crystal  space group  system  lab value  method  remark  result
B2 CoFe  Pm-3m  +0.8% uniaxial strain along [001]  unstrained CoFe (Pm-3m): ordered moment 2.9 μB (for Fe)  mTASK  -  density of states within about 0.2 eV of the Fermi level 0.169 states/eV per atom; mean Fermi velocity 11.07 10⁵ m/s; spin polarisation near the Fermi level 29.46 %; largest spin moment on one atom 3.082 μB
LaSc2Si4  Immm  -  -  SG4  -  density of states within about 0.2 eV of the Fermi level 0.428 states/eV per atom
L10 NbIr  -  [001] axis strained uniaxially by +2%  -  SCAN  -  density of states within about 0.2 eV of the Fermi level 0.807 states/eV per atom; mean Fermi velocity 6.358 10⁵ m/s
YPdGa  P-62m  -0.8% equibiaxial strain in (0001)  -  DFT (PBEsol)  doubtful  density of states within about 0.2 eV of the Fermi level 0.672 states/eV per atom
MnAl6Sn2  P-62m  -  -  HSE06 hybrid DFT  -  density of states within about 0.2 eV of the Fermi level 0.273 states/eV per atom; spin polarisation near the Fermi level -3.92 %; largest spin moment on one atom 2.232 μB
Hg2MgSSe2  P-3m1  on the lattice of Cd2MgSSe2  -  WC  -  density of states within about 0.2 eV of the Fermi level 0.396 states/eV per atom
YbPdAs  P-62m  -  -  LAK  doubtful: the pseudopotential, basis or grid may have caused an error  density of states within about 0.2 eV of the Fermi level 0.486 states/eV per atom
MoTiCSi  R3m  P = 3 GPa  -  DFT (PBEsol)  -  density of states within about 0.2 eV of the Fermi level 0.789 states/eV per atom; mean Fermi velocity 3.534 10⁵ m/s
PdTiNi2Ge2  P-6m2  lattice fixed to that of PdCoNi2Ge2  -  DFT (PBEsol)  -  density of states within about 0.2 eV of the Fermi level 0.668 states/eV per atom
ordered Hf2.5Zr0.5CP  Amm2  -1.5% equibiaxial strain in (100)  -  HSE06 hybrid DFT  -  density of states within about 0.2 eV of the Fermi level 0.263 states/eV per atom; energy relative to the unstrained cell 8.072 meV/atom; mean in-plane stress, positive in tension -5.554 GPa
Pd5Cu3  P4/mmm  +2.25% [100]/[001] shear strain  -  HSE06 hybrid DFT  -  density of states within about 0.2 eV of the Fermi level 0.415 states/eV per atom; energy relative to the unstrained cell 1.884 meV/atom; shear stress 1.947 GPa
Nb4Mo3Ni2  P-3m1  ε = -2.25% along [1-100], all other strain components zero  -  r2SCAN meta-GGA  -  density of states within about 0.2 eV of the Fermi level 1.002 states/eV per atom; energy relative to the unstrained cell 7.863 meV/atom; uniaxial stress, positive in tension -7.517 GPa
iron monoboride  P-6m2  [1-100] axis strained uniaxially by +0.75%  -  HSE06 hybrid DFT  -  density of states within about 0.2 eV of the Fermi level 0.274 states/eV per atom; mean Fermi velocity 5.680 10⁵ m/s; energy relative to the unstrained cell 0.630 meV/atom; uniaxial stress, positive in tension 3.422 GPa
Mn4CoAl5  P4/mmm  +1% biaxial strain in the (001) plane  -  WC  -  density of states within about 0.2 eV of the Fermi level 0.487 states/eV per atom; spin polarisation near the Fermi level -31.14 %; largest spin moment on one atom 2.402 μB
ScBi2AlGaN5  Cm  lattice fixed to that of ScIn2AlGaN5  -  DFT (PBEsol)  -  density of states within about 0.2 eV of the Fermi level 0.104 states/eV per atom
Ti5Ir  Cmmm  -  -  DFT (PBEsol)  -  density of states within about 0.2 eV of the Fermi level 1.654 states/eV per atom; shear modulus (Hill average) 50.97 GPa; Young's modulus (Hill average) 137.6 GPa; energy relative to the C2/m structure 3.25 meV/atom; Poisson's ratio (Hill average) 0.350; longitudinal speed of sound in a polycrystal 5.352 km/s
1T-PdSe2  P-3m1  +1.2% uniaxial strain along [0001]  -  HSE12s  -  density of states within about 0.2 eV of the Fermi level 0.295 states/eV per atom; mean Fermi velocity 4.804 10⁵ m/s
manganese disulfide  P-3m1  +1.2% equibiaxial strain in (0001)  unstrained MnS2 (Pa-3): ordered moment 5 μB (for Mn, 4.2 K)  HSE06 hybrid DFT  -  density of states within about 0.2 eV of the Fermi level 0.103 states/eV per atom; spin polarisation near the Fermi level 99.60 %; largest spin moment on one atom 3.458 μB
FeTi2Si2  P4/mbm  -  -  DFT-LDA  -  density of states within about 0.2 eV of the Fermi level 0.792 states/eV per atom; spin polarisation near the Fermi level -18.93 %; largest spin moment on one atom 0.322 μB
Ta7Mo  Pmmm  -  -  HSE06 hybrid DFT  -  density of states within about 0.2 eV of the Fermi level 0.792 states/eV per atom
Ti4Pt5Pd  P4/mmm  -  -  HSE06 hybrid DFT  -  density of states within about 0.2 eV of the Fermi level 0.763 states/eV per atom
U2Rh2In  P4/mbm  -  -  HSE06 hybrid DFT  -  density of states within about 0.2 eV of the Fermi level 0.617 states/eV per atom; spin polarisation near the Fermi level 21.81 %; largest spin moment on one atom 1.915 μB
Cr3C2  P4/mbm  +1.5% biaxial strain in the (110) plane, other dimensions held  -  rSCAN  -  density of states within about 0.2 eV of the Fermi level 0.923 states/eV per atom
vanadium disulfide  R-3m  -  -  r²SCAN+rVV10  not the ground state; doubtful  density of states within about 0.2 eV of the Fermi level 0.714 states/eV per atom; mean Fermi velocity 3.104 10⁵ m/s